## ZnGaInO4 (P2/m, no. 10), Li-Si pair (Li(Zn)–Si(Ga)), Ga and Zn ordered in rows, charge +1, spin 1/2, about C1 symmetry, nucleus: Zn with 4 O at 1.97 to 2.03 Å, 2.03 Å from the atom with the most spin
PBEsol on HSE06 geometries results
remark: the isotropic part lacks core polarization
isotropic ⁶⁷Zn hyperfine coupling a: -13.9 MHz
axial ⁶⁷Zn hyperfine coupling b (A∥ = a + 2b): -1.66 MHz

## diamond cubic Si, Zn–vacancy pair (Zn(Si)–V(Si)), charge -1, spin 1/2, about Cs symmetry, nucleus: Zn with 6 Si at 2.72 to 2.78 Å, part of the defect, 2.78 Å from the atom with the most spin
PBEsol on HSE06 geometries results
remark: the isotropic part lacks core polarization
isotropic ⁶⁷Zn hyperfine coupling a: -17.3 MHz
axial ⁶⁷Zn hyperfine coupling b (A∥ = a + 2b): 1.59 MHz

## B4 ZnO, N-vacancy pair (N(O)–V(Zn)), charge +1, spin 1, about C1 symmetry, nucleus: Zn with 3 O at 1.93 to 1.96 Å and 1 N at 2.19 Å, 2.19 Å from the atom with the most spin
HSE06 hybrid DFT results
remark: the isotropic part lacks core polarization
isotropic ⁶⁷Zn hyperfine coupling a: 15.8 MHz
axial ⁶⁷Zn hyperfine coupling b (A∥ = a + 2b): 2.46 MHz